First-principles data

1. Fe3 Rh4 (space group C2/m), (010) surface plane: r2SCAN work function Φ 4.63 eV
2. Be1 Mg1 Se2 (space group Pmn21): r²SCAN+rVV10 enthalpy of formation -1.17 eV atom⁻¹
3. Co1 Ge1 S3 (space group I41/amd): r2SCAN computed VBM–CBM gap 0.00 eV
4. Ba1 Mn1 S5 Sc2 (space group P21/m): r²SCAN+U+rVV10 maximum local magnetic moment 4.33 μ_B, spontaneous magnetization 0.00 T, energy change from FM to the most stable non-FM ordering -35 meV per magnetic atom
5. pyrochlore sodium antimonate: DD-RSH-CAM with spin-orbit coupling computed DD-RSH-CAM minimum direct gap minus fundamental gap 0.02 eV
6. Ge1 In2 Se2 (space group Pnma): r²SCAN+rVV10 V/N 28.7 Å³/atom
7. Fe8 Ni3 O18 Te1 (space group P3): r²SCAN+U G 87 GPa, E-modulus 228 GPa
8. strontium hexafluorosilicate (space group R-3m): G0W0@r²SCAN offset of the lowest direct bandgap above the fundamental bandgap in one-shot GW before excitonic corrections 0.00 eV